Computed values

crystal, space group, theory, number of electrons in occupied 6s states per Bi atom, band center ε_6s − E_F of occupied Bi states [eV], number of electrons in occupied 6p states per Bi atom, number of electrons in occupied 3d states per Mn atom, band center ε_3d − E_F of occupied Mn states [eV], number of electrons in occupied 4s states per Ga atom
monoclinic BiMn2GaS6, "P2_1/m, monoclinic", DFT-r2SCAN, 1.9, -10.81, 2.2, 5.2, -3.61, 1.0